Computed values

Formula; System; Functional; Remark; Nuclear quadrupole coupling constant C_Q of ⁷¹Ga [MHz]; Quadrupole asymmetry parameter η
am-InGaZnO4; "Ga atom (neighbours O at 1.79, 1.84, 1.87 and 1.92 Å; nearest metal Ga at 3.16 Å; 2.33 Å from the defect) at interstitial H (charge +1; as a hydroxyl; nearest metals Ga at 2.3 Å, In at 2.7 Å, In at 2.8 Å, Ga at 2.8 Å and In at 3.0 Å)"; HSE06 on r²SCAN geometries; "such values missed their lab check; a learned potential made the glass; the sign means little, as η is near 1"; -18.1; 0.98